Simulation summary

- amorphous SiO2 with 4.1×10¹⁴ OH/cm², reaction BuNH2 → C4H10N* + H* (by N-H scission, opening one of the surface's Si-O bonds; BuNH2 = butylamine), lateral cell area: 1.45 nm²: ωB97M-V//r2SCAN+rVV10 (remark: not checked against measurements; one patch of a glass that a learned potential made; the slab has a lower form) ΔE, separated reactants → adsorbed products -0.67 eV
- BHCl2(ads) → BCl2(ads) + H(ads) on the Rh(111) surface: r2SCAN+rVV10//rev-vdW-DF2 (remark: not checked against measurements; the slab's lower magnetic state isn't used) reaction energy relative to isolated adsorbed species, without coadsorbate interactions -0.21 eV
- amorphous SiC:H with a hydrogen content of 42 at.% (simulation cell Si40C44H60), reaction Si-H + H2O → Si-OH + H2 of one molecule with one Si-H bond, one 1.49 Å bond chosen for a low-energy saddle point, first shell of the attacked Si: H at 1.49 Å and C at 1.86, 1.90 and 1.92 Å, first shell of the leaving H: 1 Si: r2SCAN on r2SCAN+rVV10 geometries (remark: the same calculation in r2SCAN+rVV10 missed its lab check on reaction energies; the glass is a bond-switching model) E(reacted glass) + E(gas-phase by-product) − E(pristine glass) − E(gas-phase reactant) -0.92 eV
- bond-breaking step that turns adsorbed SiCl3CH3 into adsorbed SiCl2CH3 plus chlorine adatom on Co/Si-terminated CoSi(100): rev-vdW-DF2 (remark: not checked against measurements; an adsorbed state has a lower form, perhaps behind a barrier) reaction energy relative to isolated adsorbed species, without coadsorbate interactions -0.96 eV
- (110) face of rutile TiO2 without adsorbates, etch step HF(g) → F (on 1 Ti) + H (on 1 O) (HF splitting its H-F bond, starting over Ti and O), lateral cell area of 1.15 nm²: ωB97M-V//r2SCAN+rVV10 (remark: not checked against measurements; sensitive to the slab's thickness) reaction energy referenced to the separated reactants -1.75 eV
- chlorine-passivated (2×1) reconstruction of the germanium (001) surface, outside the reaction site, reaction GeH4(g) → GeH3* + H* (dissociative adsorption) at the two atoms of one dimer (bare Ge and bare Ge), 2.56 nm² slab cell: HSE06-D3(BJ)//r2SCAN+rVV10 (remark: not checked against measurements; other bonds change too; the product isn't quite the equation's) energy of reaction, from isolated reactants to product -0.24 eV
- ZnCl* + H* → Zn* + HCl* on the W(110) surface: optB88-vdW//rev-vdW-DF2 (remark: this method puts whole depositions too far uphill) reaction energy relative to isolated adsorbed species, without coadsorbate interactions 1.85 eV
- reaction Ta(NH)* → TaN* + H* on N-terminated ε-TaN(10-11): optB88-vdW//rev-vdW-DF2 (remark: this method puts whole depositions too far uphill) reaction energy relative to isolated adsorbed species, without coadsorbate interactions -0.82 eV
- amorphous HfO2 with 6.7×10¹⁴ OH/cm², reaction [C6H5N]H* + HfCp(NMe2)3 → [C6H5N]Hf(C5H5)(NMe2)2* + HNMe2 (HfCp(NMe2)3 = (cyclopentadienyl)tris(dimethylamido)hafnium) at a full inhibitor layer of aniline (bound by aniline + OH* → C6H6N* + H2O; 4.2 per nm²), less one molecule per cell,, lateral cell area: 1.19 nm²: HSE06-D3(BJ)//r2SCAN+rVV10 (remark: not checked against measurements; one patch of a glass that a learned potential made) ΔE, separated reactants → adsorbed products 0.71 eV
- Cl* + SiH4* → HCl* + SiH3* on Si-terminated CoSi2(111): rev-vdW-DF2 (remark: not checked against measurements; an adsorbed state has a lower form, perhaps behind a barrier) reaction energy relative to isolated adsorbed species, without coadsorbate interactions 0.05 eV
- reaction NiCp2* + O* → Ni(cyclo[CCHCHCHCH])(Cp)* + OH* on Ni(111): RPBE//rev-vdW-DF2 (remark: this method puts whole depositions too far uphill) reaction energy relative to isolated adsorbed species, without coadsorbate interactions -1.03 eV
- bond cleavage in cyclo[C(CHC)CCCHCH]* yielding cyclo[CCCCHCH]* and CHC* on the Ru(10-15) slab: r2SCAN+rVV10//rev-vdW-DF2 (remark: not checked against measurements) reaction energy relative to isolated adsorbed species, without coadsorbate interactions 0.02 eV
- HCOOH(ads) → HCO(ads) + OH(ads) on Cl-covered Mo(110), initial Cl coverage 5.3 atoms nm⁻², simulation cell of 1.12 nm² in the surface plane: rev-vdW-DF2 (remark: not checked against measurements; the layer rearranges into a higher form than its reference, and a lower one may exist) reaction energy relative to isolated adsorbed species, without coadsorbate interactions -1.40 eV
- reaction Mo((CH3)3CN)(N(CH3)2)* → Mo(N(CH3)2)* + (CH3)3CN* on Si-terminated tetragonal MoSi2(112): r2SCAN+rVV10//rev-vdW-DF2 (remark: this method puts whole depositions too far uphill) reaction energy relative to isolated adsorbed species, without coadsorbate interactions 0.13 eV
- elementary step *Al(CH3CH(CH2)CH3)2Cl → *Al(CH3CH(CH2)CH3)2 + *Cl over the Al-terminated RuAl (100) facet: optB88-vdW//rev-vdW-DF2 (remark: this method puts whole depositions too far uphill) reaction energy relative to isolated adsorbed species, without coadsorbate interactions 0.45 eV
- reaction Ti(CH3CH(CH2)CH3)(N(CH3)2)2Cl* → Ti(N(CH3)2)2Cl* + CH3CH(CH2)CH3* on Al-terminated Al3Ti(110): RPBE//rev-vdW-DF2 (remark: this method puts whole depositions too far uphill) reaction energy relative to isolated adsorbed species, without coadsorbate interactions -0.95 eV
- clean (111) surface of copper, reaction HfCp(NMe2)3 → Hf(C5H5)(NMe2)2* + NMe2* (HfCp(NMe2)3 = (cyclopentadienyl)tris(dimethylamido)hafnium) at a full inhibitor layer of hexafluoroacetylacetone (enol) (bound by Hhfac → C5HO2F6* + ½ H2; 2.7 per nm²), less one molecule per cell,, lateral cell area: 1.48 nm²: r2SCAN+rVV10 (remark: not checked against measurements; the inhibitors move aside, over an unknown barrier) ΔE, separated reactants → adsorbed products -0.08 eV
- hydroxylated m-ZrO2(-111) with 4.5 bridging OH/nm², reaction O-H* + Hf(NMe2)4 → O-Hf(NMe2)3* + HNMe2 (Hf(NMe2)4 = tetrakis(dimethylamido)hafnium) at a full inhibitor layer of butylphosphonic acid (bound by BuPO3H2 + OH* → PC4H10O3* + H2O; 4.5 per nm²), less one molecule per cell,, lateral cell area: 1.33 nm²: ωB97M-V//r2SCAN+rVV10 (remark: not checked against measurements; the reference layer relaxed to a lower form; the separated products may be too high) overall reaction energy, separated reactants to separated products 0.37 eV
- Si(100) (2×1) reconstructed surface with every dimer atom capped by one H, reaction Ge2H6 → GeH2(GeH3)* + H* (opening one of the surface's Si-Si bonds), lateral cell area: 1.18 nm²: optB88-vdW//r2SCAN+rVV10 (remark: not checked against measurements) ΔE, separated reactants → adsorbed products -0.65 eV
- amorphous Al2O3 with 7.2×10¹⁴ OH/cm², reaction MoCl5 → MoCl4* + Cl* at a full inhibitor layer of butylphosphonic acid (bound by BuPO3H2 + OH* → PC4H10O3* + H2O; 5.4 per nm²), less one molecule per cell,, lateral cell area: 1.11 nm²: r2SCAN+rVV10 (remark: not checked against measurements; a surface atom is drawn up, over an unknown barrier; one patch of a glass that a learned potential made; the reference layer relaxed to a lower form; the slab has a lower form) ΔE, separated reactants → adsorbed products -1.04 eV
- reaction Ni(dmap)2* → Ni(dmap)* + dmap* on Si-terminated NiSi2(111), dmap: 1-dimethylamino-2-propoxide: rev-vdW-DF2 (remark: this method puts whole depositions too far uphill) reaction energy relative to isolated adsorbed species, without coadsorbate interactions -3.48 eV
- otherwise clean Si(001)-2×1 with one C atom occupying the closest equivalent top site that is not bonded to the site, reaction SiH2* → SiH* + H* (decomposition of an adsorbed fragment; the group's H moves to a surface Si atom that is two bonds from its site) bridging the two atoms of one dimer (Si and Si), 2.36 nm² slab cell: HSE06-D3(BJ)//r2SCAN+rVV10 (remark: not checked against measurements) ΔE_r to the product at the lowest-energy site found -0.38 eV
- reaction (Cp)* → cyclo[CCHCHCHCH]* + H* on Si-terminated IrSi(011) (axes b < a < c): optB88-vdW//rev-vdW-DF2 (remark: not checked against measurements) reaction energy relative to isolated adsorbed species, without coadsorbate interactions 0.42 eV
- reaction Al(CH3CH(CH2)CH3)2(Cp)* → Al(CH3CH(CH2)CH3)2* + (Cp)* on Al-terminated γ-TiAl(110): optB88-vdW//rev-vdW-DF2 (remark: this method puts whole depositions too far uphill) reaction energy relative to isolated adsorbed species, without coadsorbate interactions -0.67 eV
- the reaction H2O* → OH* + H* on Mo/N-terminated β-Mo2N(001): rev-vdW-DF2 (remark: not checked against measurements) reaction energy relative to isolated adsorbed species, without coadsorbate interactions -0.67 eV
- Cu2O(100) with a bridging OH density of 5.6 nm⁻², as a model of the native oxide on Cu, reaction O-H* + WF6 → O-WF5* + HF, lateral cell area: 1.43 nm²: r2SCAN+rVV10 (remark: not checked against measurements) ΔE, separated reactants → adsorbed products -1.51 eV, overall reaction energy, separated reactants to separated products -0.84 eV, energy of desorption of the volatile product 0.68 eV
- amorphous WO3 with 4.1 OH per nm² (a model of tungsten's native oxide), reaction SiMe2(NMe2)2 → SiMe2(NMe2)* + NMe2* (SiMe2(NMe2)2 = bis(dimethylamino)dimethylsilane), 1.46 nm² cell: HSE06-D3(BJ)//r2SCAN+rVV10 (remark: not checked against measurements; one patch of a glass that a learned potential made) ΔE, separated reactants → adsorbed products -1.28 eV
- CH2C(CH)CH2* dissociation into CH2CCH2* and CH* on the Al/Ir-terminated IrAl(110) surface: optB88-vdW//rev-vdW-DF2 (remark: not checked against measurements) reaction energy relative to isolated adsorbed species, without coadsorbate interactions 0.28 eV
- bond-breaking step that turns adsorbed AlClF2 into adsorbed AlClF plus fluorine adatom on Al/Ni-terminated NiAl(110): r2SCAN+rVV10//rev-vdW-DF2 (remark: this method puts whole depositions too far uphill) reaction energy relative to isolated adsorbed species, without coadsorbate interactions 0.78 eV
- elementary step CHNH* + * → HCN* + H* on C54-TiSi2(111) with Si termination: rev-vdW-DF2 (remark: not checked against measurements) reaction energy relative to isolated adsorbed species, without coadsorbate interactions 0.25 eV
- reaction Pt(MeCp)(CH3)2* → Pt(MeCp)(CH3)* + CH3* on Si-terminated PtSi(011) (axes b < a < c): optB88-vdW//rev-vdW-DF2 (remark: this method puts whole depositions too far uphill) reaction energy relative to isolated adsorbed species, without coadsorbate interactions -1.16 eV
- amorphous Si3N4 with 4.3 NH2 and 4.3 NH per nm², reaction N-H* + WCl5 → N-WCl4* + HCl at a full inhibitor layer of acetic acid (bound by AcOH + NH2* → C2H3O2* + NH3; 4.3 per nm²), less one molecule per cell,, 1.16 nm² cell: r2SCAN+rVV10 (remark: not checked against measurements; its edge-sharing tetrahedra may be unusually reactive; one patch of a glass that a learned potential made; the slab has a lower form) overall reaction energy, separated reactants to separated products -0.55 eV